DFT results

crystal, symmetry, case, functional, remark, surface energy [J/m2], experiment
orthorhombic Pt2Ge3 (0 0 1) surface, Pnma, t_film = 9.3 Å, r2SCAN, doubtful: it includes the strain energy of another functional's geometry, 1.28, -
delafossite PtCoO2 (11-20) surface, -, t_film = 4.3 Å, MACE-MPA-0 (machine-learned potential), -, 1.02, -
Cd3Zn3TeS2Se3, P31m, "(10-10) surface, 18.9 Å film", PBE, -, 0.25, -
trigonal CdGeN2 (11-20) surface, P3m1, t_film = 6.6 Å, PBEsol, -, 0.72, -
tetragonal CeIr2P2 (1 0 0) surface, P4/nmm, t_film = 6.2 Å, PET-OMat-S (machine-learned potential), -, 1.19, -
rutile TiO2 (1 0 0) surface, P42/mnm, t_film = 9.3 Å, SevenNet-0+D3(BJ) (machine-learned potential), -, 1.00, "TiO2 (rutile, P42/mnm): mean surface energy 2.2 J/m² (surface enthalpy)"
tetragonal ordered Mg0.75Zn0.25O (1 1 0) surface, P4/mmm, t_film = 6.3 Å, PBEsol, -, 0.94, -
tetragonal MnSn2 (1 0 1) surface, I4/mcm, t_film = 10.3 Å, LDA, doubtful: it includes the strain energy of another functional's geometry, 1.11, -
WC-type NbN, P-6m2, "(11-20) surface, 10.3 Å film", PBE, doubtful: it includes the strain energy of another functional's geometry, 2.87, -
trigonal ordered In0.5Ga0.5P (11-20) surface, P3m1, t_film = 8.0 Å, r2SCAN, -, 0.64, -
orthorhombic SnSi2CGe2 (1 0 0) surface, Imm2, t_film = 3.8 Å, PBEsol, doubtful: it includes the strain energy of another functional's geometry, 0.89, -
In2GaAs2Sb, P3m1, "(11-20) surface, 4.3 Å film", PBE+D4, doubtful: it includes the strain energy of another functional's geometry, 0.50, -
Ag, R-3m, "(10-11) surface, 12.3 Å film", PET-OMAD-S (machine-learned potential), -, 1.02, Ag (Fm-3m): mean surface energy 1.14 J/m² (crystal-vapor)
hcp Ni, P63/mmc, "(10-10) surface, 4.3 Å film", EAM (force field), -, 1.83, "Ni (Fm-3m): mean surface energy 1.94 J/m² (at melting point, in vacuum, zero creep)"
MgCd2HgSe4, Cm, "(010) surface, 8.6 Å film", PBEsol, -, 0.33, -
orthorhombic Zr2NbN3 (0 1 0) surface, Immm, t_film = 9.1 Å, PBEsol, doubtful: it includes the strain energy of another functional's geometry, 1.65, -
In2WO6, P42/mnm, "(001) surface, 14.5 Å film", PET-OMat-S (machine-learned potential), -, 1.16, -
GaAlO3, R3c, "(11-20) surface, 4.9 Å film", LDA, doubtful: it includes the strain energy of another functional's geometry, 2.13, -
rhombohedral VGe2Sb (11-20) surface, R3m, t_film = 3.6 Å, r2SCAN, -, 0.66, -
orthorhombic ordered ZrSi0.5Ge0.5 (0 1 0) surface, Pmn21, t_film = 7.0 Å, optB88-vdW, doubtful: it includes the strain energy of another functional's geometry, 2.14, -
tetragonal Ti2CN (1 1 0) surface, P4/mmm, t_film = 8.5 Å, MACE-MPA-0 (machine-learned potential), -, 1.96, -
eta-AuSn4, Ccce, "(001) surface, 9.8 Å film", r2SCAN, -, 0.44, -
tetragonal Zr2Ir (1 0 1) surface, I4/mcm, t_film = 6.4 Å, PET-OMAD-S (machine-learned potential), -, 1.85, -
hexagonal NbC (11-20) surface, P63/mmc, t_film = 6.2 Å, PET-OMAD-S (machine-learned potential), -, 3.06, NbC (Fm-3m): mean surface energy 2.35 J/m²
trigonal Ge2SiC (11-20) surface, P3m1, t_film = 7.2 Å, PBE, -, 0.61, -
rhombohedral SiC (11-20) surface, R-3m, t_film = 7.7 Å, Tersoff (force field), -, 2.30, "SiC (hexagonal, P63mc): mean surface energy 3 J/m²"
InScN2, P3m1, "(11-20) surface, 3.5 Å film", AM05, doubtful: it includes the strain energy of another functional's geometry, 1.38, -
rhombohedral RuIr (11-20) surface, R-3m, t_film = 5.4 Å, revPBE, doubtful: it includes the strain energy of another functional's geometry, 2.74, -
tetragonal LaGeSn (1 0 0) surface, I-4m2, t_film = 4.3 Å, r2SCAN, -, 0.67, -
RuRhGa2, Fm-3m, "(110) surface, 8.5 Å film", PBE, doubtful: it includes the strain energy of another functional's geometry, 1.55, -
monoclinic Pb4SSe2Te (1 0 0) surface, C2/m, t_film = 14.2 Å, MACE-MPA-0 (machine-learned potential), -, 0.29, -
fluorite-type CoSi2, Fm-3m, "(111) surface, 15.3 Å film", PBE, doubtful: it includes the strain energy of another functional's geometry, 1.48, -